According to r2SCAN, the (221) surface of A15 Mo3Ge (#223) has a work function φ of 4.18 eV.